Task: estimate the transition-state theory on HSE06-D3(BJ) on r2SCAN+rVV10 geometries result for one H2O molecule on free-standing monolayer h-BN with a four-atom pore (one N and its three nearest neighbours) whose 6 edge atoms are each terminated by one H (remark: not checked against measurements; rough, by a factor of ten or more; no tunnelling).
Answer: log10(k/s⁻¹) for crossing the permeation barrier, per pore, from the gas at 1 bar and 25 °C -6.9 and log10(k/s⁻¹) for crossing the permeation barrier, per pore, from the gas at 1 bar and 400 °C -0.5

Task: estimate the rev-vdW-DF2//r2SCAN+rVV10 result for WCl5 on fluorinated rutile TiO2(110) (5.2 terminal F and 5.2 bridging F per nm²) (molecularly adsorbed at 0.87 per nm²) (remark: not checked against measurements; a self-trapped state could be lower; the gap nearly closes, so it's sensitive to the cell and method; depends on the slab's thickness; the surface is metastable, as it has a lower form).
Answer: ΔE_ads (negative means binding) -1.28 eV

Task: estimate the r2SCAN+rVV10 result for acetic acid adsorbed on fluorinated hexagonal La2O3(0001), with 15.0 F per nm² (molecularly adsorbed at 0.83 per nm²) (remark: not checked against measurements; one of several forms of this termination; the surface is metastable, as it has a lower form).
Answer: ΔE_ads (negative means binding) -1.13 eV

Task: estimate the PBEsol on HSE06 geometries result for a copper dopant on a zinc site neighboring a nitrogen dopant on an oxygen site in OZn (charge -1, spin 1/2, about C3v symmetry, nucleus: Zn with 1 N at 1.92 Å and 3 O at 2.01 to 2.03 Å, 3.09 Å from the atom with the most spin, mean of 3 alike).
Answer: zinc-67 nuclear quadrupole coupling constant (NQCC) -20.4 MHz and spin density integrated over the atom's Voronoi cell 0.015 electrons

Q: What does RPBE//rev-vdW-DF2 give for an adlayer of RhCp on Rh(100) (1.82 nm² cell) (remark: not checked against measurements; lies above a mixture of thinner and denser layers in rev-vdW-DF2)?
A: The adlayer formation energy per adsorbate at 2.2/nm², with bulk Rh, gaseous CH4 and gaseous H2 as reference states is 6.03 eV.

Q: What does r2SCAN+rVV10 + transition-state theory with a kT/h prefactor give for oxygen vacancy near the SiO2/Si(110) interface (2.6 Å into the amorphous SiO2 from interface 1, total charge 0, reaction: Si-Si + H2 → Si-H + H-Si) (remark: one path at one site in one model; may include a change elsewhere in the stack; not checked against measurements)?
A: The log10 of the zero-point-energy-corrected forward reaction frequency in Hz (s⁻¹) at 125 °C is -14.8, the log10 of the zero-point-energy-corrected forward reaction frequency in Hz (s⁻¹) at 400 °C is -3.3, the log10(k_rev/s⁻¹) with zero-point energy correction at 125 °C is -22.5 and the log10(k_rev/s⁻¹) with zero-point energy correction at 400 °C is -7.8.

Task: estimate the DFT-r2SCAN result for cubic In2O3 (space group Ia-3) in which H replaces 1.04% of the O atoms (4.8×10²⁰ cm⁻³) (neutral dopants in a periodic supercell, undoped r2SCAN lattice parameters, without SOC) (remark: not checked against measurements).
Answer: doping-induced valence band edge shift (aligned at the host cores) -0.011 eV, valence-band-edge spectral weight after doping 97 %, hydrogen character of the valence band edge 0.0 %, CBM energy of the doped crystal relative to the pristine CBM, after alignment at the host cores 0.106 eV, unfolded weight at the conduction band edge Ec 95 % and H character at the bottom of the conduction band 1.4 %

Q: What does r2SCAN ΔSCF give for N on O's site next to Zr on Hf's site in monoclinic HfO2 in P21/c (charge -1, on the O site with 4 Hf at 2.14 to 2.25 Å, atom: N with 3 Hf at 2.10 to 2.16 Å, 1 Zr at 2.17 Å and 4 O at 2.58 to 2.70 Å, part of the defect) (remark: such values missed their lab check)?
A: The N 1s core-level binding energy shift relative to substitutional N on the O site in charge state -1 is 0.01 eV, the initial-state N 1s binding-energy shift with respect to the N_O defect with charge -1 is 0.04 eV and the final-state screening term in ΔEB(N 1s) relative to N_O(q = -1) is -0.03 eV.